- trigonal Ru₅RhPt₂ [P3m1], +2.25% uniaxial strain along [11-20], other dimensions held: r2SCAN computed E_gap 0.00 eV